- cubic Ta₆GeSi [Pm3̄]: DFT (LDA) DOS near EF (about ±0.4 eV) 0.965 states/eV per atom